How well do first-principles methods describe NH4CuMoS4 (I-4)?

Density. Calculations give 2.99 g/cm³ with r²SCAN+rVV10. Measurements give 2.93 g/cm³ (tetragonal, X-ray density, X-ray powder diffraction) and 2.94 g/cm³ (tetragonal, powder, direct density measurement).